Computed values

- the gas-phase dissociation NbO(OH)3 → NbO(OH)2 + OH: CCSD(T)//ωB97X-D3(BJ) (remark: not checked against measurements) energy required to break the bond at T = 0 K 5.12 eV
- unimolecular gas-phase decomposition of SiCl(NH$_2$)$_3$ to SiCl(NH$_2$)$_2$ + NH$_2$: ωB97M-V//ωB97X-D3(BJ) (remark: not checked against measurements) energy required to break the bond at T = 0 K 4.84 eV
- the gas-phase dissociation W(CO)3(PH3) → W(CO)3 + PH3: r2SCAN-D4//ωB97X-D3(BJ) (remark: not checked against measurements) energy required to break the bond at T = 0 K 1.60 eV
- the gas-phase dissociation MeNHNH2 → N2H3 + CH3, parent molecule: methylhydrazine: CCSD(T)//ωB97X-D3(BJ) (remark: not checked against measurements) energy required to break the bond at T = 0 K 2.75 eV
- gas-phase InCl$_2$I fragmenting into InCl$_2$ and atomic iodine: r2SCAN-D4//ωB97X-D3(BJ) (remark: not checked against measurements) energy required to break the bond at T = 0 K 2.56 eV
- the gas-phase dissociation Hf(NMe2)2 → Hf(NMe2) + NMe2: CCSD(T)//ωB97X-D3(BJ) (remark: not checked against measurements) energy required to break the bond at T = 0 K 4.06 eV
- gas-phase dissociation ZnCl(NEt2) → ZnCl + NEt2: B2GP-PLYP-D3(BJ)//ωB97X-D3(BJ) (remark: not checked against measurements) energy required to break the bond at T = 0 K 3.00 eV
- the gas-phase dissociation TaCl(NMe2) → Ta(NMe2) + Cl: ωB97M-V//ωB97X-D3(BJ) (remark: not checked against measurements; a ground state's spin is unsure; spin-contaminated) energy required to break the bond at T = 0 K 5.06 eV
- gas-phase dissociation Nb(O)Me2 → NbMe2 + O: PBE0-D3(BJ)//ωB97X-D3(BJ) (remark: not checked against measurements) energy required to break the bond at T = 0 K 7.53 eV
- the gas-phase dissociation SiH3(OSiMe3) → SiH2(OSiMe3) + H: B2GP-PLYP-D3(BJ)//ωB97X-D3(BJ) (remark: not checked against measurements) energy required to break the bond at T = 0 K 3.85 eV
- gas-phase dissociation AsMe2(NHMe) → AsMe2 + NHMe: CCSD(T)//ωB97X-D3(BJ) (remark: not checked against measurements) energy required to break the bond at T = 0 K 2.72 eV
- gas-phase dissociation Mo(C4H6)(CO)3 → Mo(CO)3 + 1,3-C4H6, ligand: butadiene: B2GP-PLYP-D3(BJ)//ωB97X-D3(BJ) (remark: not checked against measurements) energy required to break the bond at T = 0 K 2.46 eV
- the gas-phase dissociation Si2H3 → SiHSiH + H, parent molecule: disilenyl radical: r2SCAN-D4//ωB97X-D3(BJ) (remark: not checked against measurements) energy required to break the bond at T = 0 K 2.26 eV
- gas-phase dissociation Co(MeCp) → Co + MeCp: ωB97M-V//ωB97X-D3(BJ) (remark: not checked against measurements; unsure, as CCSD(T) disagrees) energy required to break the bond at T = 0 K 2.92 eV
- the gas-phase dissociation LaH(NHMe)2 → La(NHMe)2 + H: ωB97M-V//ωB97X-D3(BJ) (remark: not checked against measurements) energy required to break the bond at T = 0 K 3.02 eV
- gas-phase dissociation Hf(NMe2)3(OMe) → Hf(NMe2)3 + OCH3: B2GP-PLYP-D3(BJ)//ωB97X-D3(BJ) (remark: not checked against measurements) energy required to break the bond at T = 0 K 5.36 eV
- the gas-phase dissociation LaCl2(SMe) → LaCl(SMe) + Cl: B2GP-PLYP-D3(BJ)//ωB97X-D3(BJ) (remark: not checked against measurements) energy required to break the bond at T = 0 K 5.27 eV
- gas-phase dissociation HNsBu2 → NsBu2 + H, parent molecule: di-sec-butylamine: B2GP-PLYP-D3(BJ)//ωB97X-D3(BJ) (remark: not checked against measurements) energy required to break the bond at T = 0 K 3.83 eV
- gas-phase SiClI$_2$ fragmenting into SiClI and atomic iodine: r2SCAN-D4//ωB97X-D3(BJ) (remark: not checked against measurements) energy required to break the bond at T = 0 K 1.76 eV
- gas-phase dissociation WCp(CO)2(NO) → WCp(CO)(NO) + CO: ωB97M-V//ωB97X-D3(BJ) (remark: not checked against measurements; a ground state's spin is unsure) energy required to break the bond at T = 0 K 2.51 eV
- gas-phase dissociation WOCl4(NCMe) → WOCl3(NCMe) + Cl, NCMe: acetonitrile: ωB97M-V//ωB97X-D3(BJ) (remark: not checked against measurements) energy required to break the bond at T = 0 K 2.38 eV
- gas-phase dissociation GaMe(NEt2) → Ga(NEt2) + CH3: r2SCAN-D4//ωB97X-D3(BJ) (remark: not checked against measurements) energy required to break the bond at T = 0 K 1.07 eV
- gas-phase dissociation TiCl3(NHtBu) → TiCl2(NHtBu) + Cl: PBE0-D3(BJ)//ωB97X-D3(BJ) (remark: not checked against measurements) energy required to break the bond at T = 0 K 4.06 eV
- gas-phase dissociation AlMe3(AsH3) → AlMe3 + AsH3: CCSD(T)//ωB97X-D3(BJ) (remark: not checked against measurements) energy required to break the bond at T = 0 K 0.30 eV
- the gas-phase dissociation GaH3(PMe3) → GaH2(PMe3) + H: PBE0-D3(BJ)//ωB97X-D3(BJ) (remark: not checked against measurements) energy required to break the bond at T = 0 K 3.30 eV
- gas-phase dissociation InCl2(SMe) → InCl2 + SMe: CCSD(T)//ωB97X-D3(BJ) (remark: not checked against measurements) energy required to break the bond at T = 0 K 2.83 eV
- gas-phase dissociation ScMe2(OH) → ScMe(OH) + CH3: B2GP-PLYP-D3(BJ)//ωB97X-D3(BJ) (remark: not checked against measurements) energy required to break the bond at T = 0 K 2.90 eV
- the gas-phase dissociation HNiPr2 → CH3CHNHCH(CH3)2 + CH3, parent molecule: diisopropylamine: PBE0-D3(BJ)//ωB97X-D3(BJ) (remark: not checked against measurements) energy required to break the bond at T = 0 K 3.25 eV
- the gas-phase dissociation MnO(OH)2 → MnO(OH) + OH: ωB97M-V//ωB97X-D3(BJ) (remark: not checked against measurements; spin-contaminated) energy required to break the bond at T = 0 K 3.12 eV
- gas-phase dissociation Mo(O)MeCl → MoOCl + CH3: CCSD(T)//ωB97X-D3(BJ) (remark: not checked against measurements; some of this molecule's thresholds have a large triples correction) energy required to break the bond at T = 0 K 2.76 eV
- gas-phase TaFCl$_2$ fragmenting into TaFCl and atomic chlorine: CCSD(T)//ωB97X-D3(BJ) (remark: not checked against measurements; a ground state's spin is unsure) energy required to break the bond at T = 0 K 4.85 eV
- the gas-phase dissociation MoF3 → MoF2 + F: PBE0-D3(BJ)//ωB97X-D3(BJ) (remark: not checked against measurements) energy required to break the bond at T = 0 K 5.33 eV